DFT results

Crystal & Space group & Case & Functional & Remark & Result \\
\hline
ordered MgTe$_{0.2}$Se$_{0.8}$ & P3m1 & - & r2SCAN+rVV10 & - & cell volume per atom 27 A^3/atom \\
ZnNiGeO$_4$ & P4$_1$22 & at 600 K & r2SCAN+U & - & cubic anharmonic force as a percentage of the harmonic force at classical thermal displacements 20; 4ph percentage of the scattering rate of heat-carrying modes 6; percentage of κ$_{lat}$ carried by phonon coherences 8 \\
Sc5SiS4 & I4/m & - & DFT (r2SCAN) & - & Sc root mean square displacement (1D RMSD) at 298 K 0.082 Å; Si root mean square displacement (1D RMSD) at 298 K 0.072 Å; S root mean square displacement (1D RMSD) at 298 K 0.075 Å \\
SrYAgTe$_2$Se & Cmcm & conduction electrons & r2SCAN+SOC & The undoped crystal's own electrons and holes change the coefficient by 10 μV/K or more up to 10¹⁸ per cm³ at 900 K, and the second set's often at heavier doping and lower temperature too. Those values hang on the gap, and on giving electrons and holes the same relaxation time. r2SCAN usually makes a gap too narrow. HSE06 gives these bands a gap of 1.37 eV & peak τ-scaled power factor σS²/τ at 300 K 3.7 ×10¹⁰ W/(m K² s); peak τ-scaled power factor σS²/τ at 600 K 12 ×10¹⁰ W/(m K² s); peak τ-scaled power factor σS²/τ at 900 K 22 ×10¹⁰ W/(m K² s) \\
Tm(OH)2Cl & Pnma & at 300 K & r2SCAN+rVV10 & - & median mean free path (MFP) of heat-conducting phonons 24 nm; median group velocity v$_g$ of the heat carriers 2.3 km/s; median phonon lifetime (heat-carrying modes) 9.4 ps \\
CaNi$_2$O$_3$(O$_2$) & Pmmn & at 300 K & r2SCAN+U & - & lattice thermal conductivity κ$_L$ 10 W/m-K; phonon thermal conductivity of the isotopically pure crystal 10 W/m-K; lattice thermal conductivity at a crystallite size of 100 nm 5.9 W/m-K; lattice thermal diffusivity (D$_{lat}$) 4.1 mm²/s; isochoric heat capacity per unit volume 2.44 MJ/(m³ K); anharmonic phonon linewidth as a percentage of phonon frequency (weighted by heat capacity) 1.9 \\
YInWO$_6$ & P4$_2$nm & - & DFT (r2SCAN) & signs depend on the cell's orientation & piezoelectric strain constant d15 5.1 pC/N; piezoelectric strain constant d31 1.6 pC/N; piezoelectric strain constant d33 -1.1 pC/N \\
Sr$_2$CuO$_2$I$_2$ & I4/mmm & at 600 K & r2SCAN+rVV10 & - & lattice thermal conductivity (κ$_l$) along [100] 2.3 W/m-K; b-direction phonon thermal conductivity k$_{ph}$ 2.3 W/m-K; c-axis lattice thermal conductivity 0.38 W/m-K \\